{"compound": "NbW", "system": "(111)-oriented slab, thickness ≈ 7 Å, V substituted for the outermost Nb", "method": "PBEsol", "WF [eV]": 4.04}
{"compound": "La4Zn2O", "space_group": "I4/mmm", "system": "(001) surface, 21.8 Å film", "method": "HSE06", "WF [eV]": 2.07}
{"compound": "SnGe₃ (112̄0)", "space_group": "R3̄", "system": "10.3 Å slab", "method": "r2SCAN", "WF [eV]": 4.68}
{"compound": "Ag₄CuAl₃ (110)", "space_group": "P2/m", "system": "4.9 Å slab", "method": "r2SCAN", "WF [eV]": 4.46}
{"compound": "Au₄Cu (001)", "space_group": "I4/mmm", "system": "9.7 Å slab", "method": "rev-vdW-DF2", "WF [eV]": 5.41}
{"compound": "Ni2Al5", "system": "(001) film, about 10 Å thick, with Ti for the outermost Al", "method": "LDA", "WF [eV]": 3.71}
{"compound": "Zr₅Ni₂ (100)", "space_group": "C2/c", "system": "7.6 Å slab", "method": "LDA", "WF [eV]": 3.24}
{"compound": "TaWMo₂ (010)", "space_group": "Immm", "system": "4.5 Å slab", "method": "LDA", "WF [eV]": 4.77}
{"compound": "Co3Cu", "space_group": "R-3m", "system": "(11-20) surface, 3.7 Å film", "method": "HISS", "remark": "doubtful: the cells may be in different spin or electronic states, so their differences needn't come from the stated change", "WF [eV]": 4.03}
{"compound": "TiPtGe₂ (010)", "space_group": "Pmc2₁", "system": "6.4 Å slab", "method": "r2SCAN", "WF [eV]": 4.80}
{"compound": "Zr₂FeIn (110)", "space_group": "P4/mmm", "system": "6.7 Å slab", "method": "PBEsol", "WF [eV]": 4.04}
{"compound": "HfAuAg", "system": "(110)-oriented slab, thickness ≈ 8 Å, Hg substituted for the outermost Ag", "method": "HSE06", "WF [eV]": 4.46}
{"compound": "CuP₄", "system": "(010)-oriented slab, thickness ≈ 7 Å, As substituted for the outermost P", "method": "r2SCAN", "WF [eV]": 4.83}
{"compound": "Co₇Ga₃ (010)", "space_group": "C2/m", "system": "6.0 Å slab", "method": "PBEsol", "WF [eV]": 4.96}
{"compound": "PdZrAs2", "space_group": "P4/nmm", "system": "(100) surface, 13.5 Å film", "method": "r2SCAN+SOC", "WF [eV]": 4.55}
{"compound": "Mg₃Zr₄ (0001)", "space_group": "P6₃/m", "system": "9.9 Å slab", "method": "HSE03", "WF [eV]": 4.03}
{"compound": "ZrAg₂In (110)", "space_group": "P4mm", "system": "4.5 Å slab", "method": "r2SCAN+D3(BJ)-ATM", "WF [eV]": 4.14}
{"compound": "SrSi2-type barium disilicide (001)", "system": "5.0 Å slab", "method": "sX-LDA", "remark": "doubtful: the k-mesh, or the interpolation on it, may be too coarse", "WF [eV]": 3.22}
{"compound": "PdPtGe", "space_group": "P3m1", "system": "(11-20) surface, 6.1 Å film", "method": "HSE06", "WF [eV]": 4.76}
{"compound": "Ni₂AgSi (110)", "space_group": "P4/mmm", "system": "3.9 Å slab", "method": "PBEsol", "WF [eV]": 4.70}
{"compound": "Hf₂TaS₅Te", "space_group": "Cm", "system": "freestanding sheet, 1-layer-thick film", "method": "rVV10", "remark": "doubtful", "WF [eV]": 4.93}
{"compound": "Ni₂Se₃S", "system": "neutral Ni antisite on the Se site (site 3 of 3) in a sheet, supercell of 36 atoms", "method": "WC", "WF [eV]": 5.21}
{"compound": "PtPd8As2", "space_group": "C2/m", "system": "(110) surface, 7.7 Å film", "method": "HSE06", "WF [eV]": 4.67}
{"compound": "MgZrRh (001)", "space_group": "Pnma", "system": "12.2 Å slab", "method": "HSE06", "WF [eV]": 3.41}